DFT results

compound & theory & minimum interfacial distance [Å] & interfacial dipole energy [eV] \\
\hline
AlAs(110) with a monoclinic MoO2(10-1) overlayer & r²SCAN+rVV10 & 1.76 & -0.266 \\